Calculated properties

Q: What does HISS give for H_i near the SiO$_2$/Si-strained Si$_{0.75}$Ge$_{0.25}$(110) interface (2.2 Å deep in Si$_{0.75}$Ge$_{0.25}$ from interface 1, bonded to 2 Si in the +1 charge state and to 1 Si in the -1 state) (remark: one site in one model; the same calculation in HSE06 missed its lab check)?
A: The energy of the +1/0 transition level relative to the valence-band edge of Si$_{0.75}$Ge$_{0.25}$ is 0.52 eV and the energy of the 0/-1 transition level relative to the valence-band edge of Si$_{0.75}$Ge$_{0.25}$ is 0.98 eV.

Task: estimate the HSE06 result for Te on Si's site near the interface of pseudomorphic Si0.75Ge0.25 on Si(001) (2.0 Å into the Si from interface 1, at a site bonded to 4 Si) (remark: one site in one model; this method missed its lab check).
Answer: energy of the +2/+1 transition level relative to the valence-band edge of Si$_{0.75}$Ge$_{0.25}$ 0.48 eV, (+2/+1) charge transition level below the CBM of Si$_{0.75}$Ge$_{0.25}$ 0.43 eV, thermodynamic charge-state transition energy (+2/+1) from the top of the silicon valence band 0.74 eV, trap level depth E$_c$ − E$_t$ for the +2/+1 transition, relative to E$_c$ of silicon 0.38 eV, energy of the +1/0 transition level relative to the valence-band edge of Si$_{0.75}$Ge$_{0.25}$ 0.73 eV and (+1/0) charge transition level below the CBM of Si$_{0.75}$Ge$_{0.25}$ 0.18 eV

Task: estimate the r2SCAN result for interstitially incorporated H close to where the HfO$_2$/SiO$_2$ stack meets a strained Si$_{0.75}$Ge$_{0.25}$(001) layer pseudomorphic to Si (d = 1.4 Å from interface 1 (upper Si$_{0.75}$Ge$_{0.25}$(001)/a-SiO$_2$ interface) into amorphous SiO$_2$, q = +1: 2 Si neighbours, q = -1: 1 Si neighbours) (remark: one site in one model; its rebonding leaves an atom further out short of a bond; the same calculation in HSE06 missed its lab check).
Answer: energy of the 0/-1 transition level relative to the valence-band edge of Si$_{0.75}$Ge$_{0.25}$ 0.48 eV